Simulation summary

SevenNet-0 (machine-learned potential) predicts that orthorhombic Ba₃O₉SnTi₂ [Pmm2] (-0.8% uniaxial deformation along [100]) has an elastic strain energy of 0.563 meV atom⁻¹ and a uniaxial normal stress (compression negative) of -1.631 GPa.

PBEsol predicts that tetragonal AlGa₂N₅Sc₂ [I4mm] has a calculated band gap of 0.29 eV.

PBE predicts that monoclinic CdCo₂MgO₄ [Pm] (remark: doubtful) has a density of states N(E) averaged over approximately EF ± 0.2 eV of 0.205 states/eV per atom and a degree of spin polarisation around EF of -88.23 %.

PBEsol gives a sheet of MoSeTe (using the HfSeTe cell parameters) (remark: doubtful) a vacuum work function of 5.00 eV.